amorphous Ga-Zn-O with Ga:Zn = 1:2, O atom (bonded to 1 Ga and 2 Zn; 3.56 Å from the defect) at interstitial H (charge -1; as H on metal; nearest metals Zn at 1.7 Å, Ga at 1.7 Å, Ga at 2.7 Å, Zn at 2.8 Å and Zn at 3.1 Å) by HSE06 on r²SCAN geometries (remark: such values missed their lab check; a learned potential made the glass; usually not the lowest form at this charge) => quadrupole coupling C_Q of ¹⁷O 5.23 MHz
amorphous In-Zn-O with In:Zn = 1:2, O atom (bonded to 2 In and 2 Zn; 3.29 Å from the defect) at interstitial H (charge +1; as a hydroxyl; nearest metals Zn at 2.4 Å, Zn at 2.5 Å, In at 2.7 Å, In at 2.7 Å and Zn at 3.0 Å) by LAK on r²SCAN geometries (remark: such values missed their lab check; a learned potential made the glass) => quadrupole coupling C_Q of ¹⁷O -1.74 MHz
amorphous In-Ga-O with In:Ga = 3:1, O atom (bonded to 3 In; 3.82 Å from the defect) at interstitial H (charge -1; as H on metal; nearest metals Ga at 1.7 Å, In at 2.0 Å, Ga at 2.6 Å, In at 3.6 Å and Ga at 3.7 Å) by LAK on r²SCAN geometries (remark: such values missed their lab check; a learned potential made the glass; usually not the lowest form at this charge) => quadrupole coupling C_Q of ¹⁷O 4.68 MHz
amorphous In-Ga-O with In:Ga = 1:2, O atom (bonded to 1 In and 3 Ga; 2.74 Å from the defect) at an O vacancy holding one H (charge +1; as H on metal; the missing O was bonded to 1 In and 2 Ga; nearest metals Ga at 1.9 Å, In at 2.3 Å, Ga at 2.5 Å, Ga at 2.8 Å and Ga at 3.5 Å) by LAK on r²SCAN geometries (remark: such values missed their lab check; a learned potential made the glass) => quadrupole coupling C_Q of ¹⁷O 1.68 MHz